Computed values

| Compound | Space group | Method | Wavelength (dip in reflectance) [nm] | Reflectance (dip in reflectance) [%] |
|---|---|---|---|---|
| Au3GaZn4 | P4/mmm | r2SCAN meta-GGA | 680 | 74 |
| Ir2SiZn | Fm-3m | r2SCAN meta-GGA | 460 | 43 |
| Sr2MgZn2 | P4/mbm | r2SCAN meta-GGA | 520 | 47 |
| LaSSe | P4/nmm | r2SCAN meta-GGA | 460 | 16 |
| CaGaGe | P6_3/mmc | r2SCAN meta-GGA | 420 | 47 |
| HfN6Zr4 | Cmcm | r2SCAN meta-GGA | 560 | 15 |
| Au3Ga4La | P4/mmm | r2SCAN meta-GGA | 630 | 54 |
| Ag2Ga8Ir | C2/m | r2SCAN meta-GGA | 690 | 63 |
| V4MoMn | P4/mmm | r2SCAN meta-GGA | 460 | 54 |
| CuInMgNi | F-43m | r2SCAN meta-GGA | 630 | 35 |
| Y2MgRh4Si3 | P-4m2 | r2SCAN meta-GGA | 520 | 49 |
| Co7Ru | Fm-3m | r2SCAN meta-GGA | 420 | 57 |
| Ir2Lu | Fd-3m | r2SCAN meta-GGA | 700 | 60 |
| antiperovskite BInSc3 | - | r2SCAN meta-GGA | 630 | 39 |
| Al4LaY | F-43m | r2SCAN meta-GGA | 410 | 53 |
| Ni2PtY2 | Immm | r2SCAN meta-GGA | 710 | 52 |
| Au2Sr4Zn | R-3m | r2SCAN meta-GGA | 510 | 34 |
| La4CO3 | P2/c | r2SCAN meta-GGA | 420 | 11 |
| ordered Zr0.5Ti0.5Sb0.5P0.5 | P6_3mc | r2SCAN meta-GGA | 500 | 45 |
| MgV6Ge6 | P6/mmm | r2SCAN meta-GGA | 410 | 41 |
| Ba3Pd2Ag2Zn4 | P-3m1 | r2SCAN meta-GGA | 400 | 48 |
| Sr4Pd2Pt | R-3m | r2SCAN meta-GGA | 720 | 44 |
| Sc5Pd4Cu | P4/mmm | r2SCAN meta-GGA | 440 | 21 |
| BaMg2Zn6 | Immm | r2SCAN meta-GGA | 650 | 64 |